First-principles data

Q: What does DD-PBE0 on HSE06 geometries give for the nitrogen-nitrogen pair (NO–NO) in bixbyite diindium trioxide (Ia-3) (charge +3, spin 1/2, about C1 symmetry, nucleus: N with 1 N at 1.18 Å and 2 In at 2.34 to 2.45 Å, part of the defect, 1.18 Å from the atom with the most spin)?
A: The a_iso(¹⁴N) is 6.62 MHz, the ¹⁴N dipolar HFCC A_dip (A∥ = A_iso + 2A_dip) is 23.0 MHz, the e²Qq/h (¹⁴N) is 5.05 MHz and the ∫(ρ↑ − ρ↓) dV over the atom's Voronoi cell is 0.409 electrons.

Task: estimate the HSE06 on r2SCAN geometries result for an O atom (bonded to 2 Ga and 1 Zn; 2.94 Å from the defect) at an O vacancy (charge 0; the missing O was bonded to 1 Ga and 3 Zn; nearest metals Zn at 1.5 Å, Ga at 1.5 Å, Zn at 2.0 Å, Zn at 2.3 Å and Zn at 3.4 Å) in non-crystalline In–Ga–Zn oxide with [In]:[Ga]:[Zn] = 1:3:6 (remark: such values missed their lab check; a learned potential made the glass).
Answer: ¹⁷O quadrupolar coupling constant C_Q 5.94 MHz

Q: What does r²SCAN give for wurtzite AlN with Mg on 8.33% of the cation sites and Hf on 8.33% of the cation sites ((0001) film at -3% biaxial strain, one quasi-random Al40Mg4Hf4N48 cell) (remark: the same calculation in r2SCAN+rVV10 missed its lab check)?
A: The εxx^∞ (x ⊥ c) is 4.44 and the optical dielectric constant along the c-axis is 4.72.

Q: What does DD-r2SCAN + one-dimensional multiphonon theory with HSE06 coupling give for Be on Si's site in 4H-SiC (P63mc) (on the hexagonal site of Si, net spin 1 μB at charge -1 and 0 μB at charge -2) (remark: the carrier changes its orbital on the way; such values missed their lab check badly, and real capture can be far faster)?
A: The direct multiphonon electron capture cross-section at 300 K, charge state -1 is 1.2e-22 cm².

Task: estimate the r2SCAN-D4/SMD//B3LYP-D4 with no outer waters and a literature proton hydration energy result for the aqueous equilibrium [OsO4(OH)]⁻ + H2O ⇌ [OsO4(OH)2]²⁻ + H⁺ (remark: the same calculation in ωB97M-V/SMD missed its lab check; the method's mean absolute error on like measurements is 4.0 log units).
Answer: −log₁₀ Ka (T = 25 °C) 19.9

Task: estimate the LAK on r2SCAN geometries result for an O atom (bonded to 2 In and 1 Zn; to 2 In and 2 Zn without the defect; 3.18 Å from the defect) at an O vacancy (charge +2; the missing O was bonded to 2 In and 1 Zn; nearest metals Zn at 2.0 Å, In at 2.0 Å, In at 2.6 Å, Ga at 3.1 Å and Ga at 3.2 Å) in amorphous InGaZnO4 cooled from the melt at 270 K/ps (remark: such values missed their lab check; a learned potential made the glass).
Answer: ¹⁷O quadrupolar coupling constant C_Q 5.29 MHz

Q: What does ωB97X-D3(BJ) give for the gas-phase reaction SiCl(CH3)3 + Si(OH)(OSiH3)3 → Si(OH)(CH3)3 + SiCl(OSiH3)3 (second reactant: a molecular model of a lone silanol; surface modeled: silica)?
A: The length of the reacting Si–Cl bond in the first reactant is 2.08 Å, the Mayer bond order of the reacting Si-Cl bond in the first reactant is 1.09, the Hirshfeld atomic charge on silicon in reactant 1 is 0.39 e, the reacting Si-O bond distance in reactant 2 is 1.63 Å, the Mayer's bond order for the reacting silicon-oxygen bond in the second-listed reactant is 1.34 and the Hirshfeld charge q(Si) at the reaction centre of the second reactant is 0.61 e.

Task: estimate the rev-vdW-DF2//r2SCAN+rVV10 result for the ligand transfer F* + SiHCl(CH3)2 → H* + SiFCl(CH3)2, which hands H to a top Al atom (originally bonded to 3 O and 3 F) on (0001) surface of fluorinated α-Al2O3, 15.3 F atoms/nm² (1.37 nm² supercell) (remark: not checked against measurements).
Answer: adsorption energy of the reactant in the initial state, negative when bound -0.25 eV, net reaction energy including product desorption, relative to the separated reactants 0.62 eV, ΔE_rxn (separated reactants → adsorbed products, before desorption) 0.32 eV and ΔE_des of the gaseous product 0.30 eV

Q: What does PBE0-D3(BJ)//ωB97X-D3(BJ) give for gaseous AlH2(NiPr2) (name: (diisopropylamido)dihydridoaluminium) (remark: not checked against measurements; the ion is at best metastable)?
A: The AEA is 0.08 eV and the anion VDE is 0.73 eV.

Task: estimate the harmonic transition-state theory on rev-vdW-DF2 result for the surface reaction CHC_ads → CH_ads + C_ads at the Al/Sc-terminated (111) surface of Al3Sc (remark: this method missed its lab check on barriers; an adsorbed atom has sunk below the surface).
Answer: log10 of the reverse rate coefficient in s⁻¹ per surface site at 300 °C, for unit coverages of the reacting species 0.3

Q: What does r2SCAN+rVV10 give for one Ne atom in organosilicate glass (SiCOH) with one methyl group to three Si (modelled as Si30C10O55H30) (at one cell's lowest site, centred 2.94 Å from the nearest atom of the undisturbed glass, closest contact Ne to H 2.95 Å) (remark: not checked against measurements; the glass is a bond-switching model)?
A: The incorporation energy E_inc (free-gas reference, negative means bound) is -0.14 eV and the solution-energy zero-point correction ΔE_ZPE is 0.01 eV.

Q: What does LDA give for monoclinic (P21/c) HfO2 with In on 6.25% of the cation sites and Ta on 6.25% of the cation sites (stress-free, one quasi-random Hf28In2Ta2O64 cell)?
A: The mean static dielectric constant at fixed strain is 18.0, the lowest principal low-frequency permittivity at constant strain, electronic plus ionic is 14.6, the intermediate principal value of the clamped static dielectric tensor is 18.8 and the largest principal static relative permittivity ε^S is 20.6.

Task: estimate the rev-vdW-DF2//r2SCAN+rVV10 result for AlMe3 adsorbed on bare rutile TiO2(110) (coverage 0.87 per nm², intact) (remark: not checked against measurements; partly dissociated, with a bond stretched by over 18%; depends on the slab's thickness; at best metastable, as a reacted form is lower in r2SCAN+rVV10).
Answer: adsorption energy with respect to half a free trimethylaluminium dimer -0.82 eV

Q: What does PBEsol give for the jump of one solute Hf atom into a neighboring Rh vacancy in cubic elemental rhodium (Fm-3m) (2.69 Å hop along (0, 0.5, 0.5) in fractional coordinates) (remark: not checked against measurements)?
A: The migration energy Em is 1.05 eV.

Q: What does optB88-vdW//rev-vdW-DF2 give for the reaction SiI2OC(CH3)(CHC(CH3)(O))* → acac* + SiI2* on Si-terminated MnP-type RhSi(011) (axes b < a < c) (acac: acetylacetonate) (remark: not checked against measurements)?
A: The energy change of the surface reaction, each species adsorbed on its own is 0.51 eV.

Q: What does r2SCAN ΔSCF on r2SCAN+rVV10 geometries give for a C atom (bonded to H and 2 C, and to W of the surface) of intact adsorbed acetylacetone (enol) on clean (110) surface of tungsten (surface coverage 0.88 nm⁻²) (remark: its lab check passed, but had no case like this)?
A: The binding energy of the C 1s photoemission line (zero at the Fermi level, calibrated using one measured line) is 284.08 eV.

Q: What does r²SCAN give for silicon incorporated on the copper sublattice (SiCu) in cuprite (red copper oxide)?
A: The shortest Si–O bond length, q = +1 is 1.70 Å and the Si off-site displacement, q = +1 is 0.82 Å.

Task: estimate the r²SCAN result for a Ga atom (bonded to 4 O; 2.99 Å from the defect) at interstitial H (charge -1; as H on metal; nearest metals Ga at 1.6 Å, Ga at 2.1 Å, Ga at 3.0 Å, Ga at 3.1 Å and Zn at 3.3 Å) in amorphous Ga-Zn-O with Ga:Zn = 5:1 (remark: such values missed their lab check; a learned potential made the glass; usually not the lowest form at this charge; includes a lasting rearrangement of the glass).
Answer: gallium-71 quadrupolar coupling C_Q 14.7 MHz and asymmetry parameter of the nuclear quadrupole interaction 0.09

Task: estimate the RPBE//rev-vdW-DF2 result for the reaction Ru(dmpd)* + O* → Ru(CH3C(CH2)CC(CH2)CH3)* + OH* on Ru(10-11) (dmpd: 2,4-dimethylpentadienyl).
Answer: activation energy relative to the separately adsorbed reactants 1.64 eV

Q: What does one-shot HSE06 on r2SCAN+rVV10 orbitals and geometries give for an M-phase (P21/c) ZrO2 (111) film with 5 layers of metal ions and vacuum on both sides (surface loading of 1 H2O for every 49 Å² of each face) (remark: not checked against measurements; sensitive to the arrangement of H)?
A: The ΔIP vs. bare film (bulk VBM reference, mean of both surfaces) is -0.15 eV.

Task: estimate the r²SCAN result for a Ga atom (bonded to 4 O; 3.87 Å from the defect) at an O vacancy (charge +2; the missing O was bonded to 1 In and 2 Ga; nearest metals Ga at 2.0 Å, In at 2.4 Å, Ga at 2.5 Å, Ga at 3.4 Å and Ga at 3.7 Å) in amorphous In-Ga-O with In:Ga = 1:5 (remark: such values missed their lab check; a learned potential made the glass; the structure isn't a minimum in HSE06; includes a lasting rearrangement of the glass; the sign means little, as η is near 1).
Answer: gallium-71 quadrupolar coupling C_Q 21.5 MHz and asymmetry parameter of the nuclear quadrupole interaction 0.92

Q: What does RPBE//r2SCAN+rVV10 give for the reaction Sn* + ZrCl4(g) → [1 Zr in Sn's place]* + SnCl4(g) at a top Sn atom (originally bonded to 5 O) on bare (110) surface of rutile SnO2 (1.29 nm² supercell) (remark: not checked against measurements; sensitive to the slab's thickness)?
A: The ΔE_rxn of the conversion is -0.82 eV.

Q: What does r2SCAN+rVV10//rev-vdW-DF2 give for the surface step SiH3OC(CH3)(CHC(CH3)(O))* → SiH2OC(CH3)(CHC(CH3)(O))* + H* on the Si-terminated CoSi2(111) surface (remark: the same calculation in rev-vdW-DF2 missed its lab check; the saddle is mainly another motion than the bond's breaking)?
A: The energy of the activated complex relative to the reactant in the gas phase is -1.23 eV.

Task: estimate the PBEsol result for wurtzite Al0.75Sc0.25N in which Zn replaces 18.8% of the cations and 6.25% of the N sites are left vacant for charge compensation (zero stress, one Al27Sc12Zn9N45 special quasirandom structure (SQS)).
Answer: c-axis longitudinal speed of sound under open-circuit conditions 7.53 km/s

Q: What does DD-PBE0 give for self-trapped holes (a peroxide at charge +2) in amorphous In-Zn oxide (In:Zn = 1:5) (remark: a learned potential made the glass; not checked against measurements, and a related check on crystals missed)?
A: The std. dev. of the (+2/0) CTL over VBM sites is 0.20 eV and the standard deviation σ of the height of the (+2/0) defect transition level above the valence band edge, over sites at the VB top is 0.15 eV.

Q: What does optB88-vdW//rev-vdW-DF2 give for the loss of one H atom from adsorbed Mo(CH2CHCHCH2)3 to the Mo(110) surface, leaving Mo(CH2CHCHCH2)2(CH2CHCHCH)* and H* (remark: the same calculation in rev-vdW-DF2 missed its lab check; the barrier may be far too high, as the path may not begin at the reactant's lowest pose)?
A: The transition-state energy relative to the adsorbed reactant is 3.71 eV and the energy of the activated complex relative to the reactant in the gas phase is -2.00 eV.

Task: estimate the PBEsol + Boltzmann transport result for tetragonal calcium nickel nitride (P4_2/mmc) (remark: the same calculation in r2SCAN missed its lab check).
Answer: λa at 295 K, electron mean free path from (ρλ)_a/ρph,a 34.6 nm, electron mean free path λ along c at 295 K, from the ρλ product and the phonon-limited resistivity 26.1 nm, current-weighted electron MFP along a at 295 K 35.8 nm and current-weighted electron mean free path along the c axis at 295 K 29.6 nm

Task: estimate the r²SCAN result for one additional Mg atom in an amorphous SiOₓ network with x = 1.5 (total cell charge 0, mean over cells of the lowest-energy site) (remark: the glass is a bond-switching model).
Answer: total spin magnetic moment 0 μ_B

Task: estimate the transition-state theory on r2SCAN-D4//PBE0-D3(BJ) result for the gas-phase reaction Zr(NMe2)(OMe)3 → ZrH(OMe)3 + MeN=CH2 (remark: not checked against measurements; the saddle lies below the separated products).
Answer: common logarithm of the unimolecular rate coefficient in the high-pressure limit (s⁻¹), 200 °C -5.7, common logarithm of the unimolecular rate coefficient in the high-pressure limit (s⁻¹), 300 °C -2.4 and common logarithm of the unimolecular rate coefficient in the high-pressure limit (s⁻¹), 400 °C -0.2

Q: What does LAK on r2SCAN geometries give for a Zn atom (bonded to 4 O at 1.93 to 2.08 Å) in amorphous Ga-Zn-O with Ga:Zn = 1:5 (quenched, defect-free, sample ID 2) (remark: such values missed their lab check; a learned potential made the glass)?
A: The electric quadrupole interaction constant C_Q(⁶⁷Zn) is 18.7 MHz.

Q: What does vdW-DF2 give for adsorbed WCl6 on the NH-terminated TiN(111) surface, with NH groups occupying all of the next N positions (intact molecule, surface coverage 1.08 nm^-2) (remark: not checked against measurements; an idealized termination)?
A: The E_ads (negative for stable adsorption) is -1.85 eV.

Task: estimate the r2SCAN on HSE06 geometries result for interstitial H in α-quartz SiO2 (P3221) (charge 0, spin 1/2, about C2 symmetry, nucleus: Si with 4 O at 1.61 Å, 3.62 Å from the atom with the most spin, mean of 2 alike) (remark: this charge is never the stable one).
Answer: ∫(ρ↑ − ρ↓) dV over the atom's Voronoi cell 0.002 electrons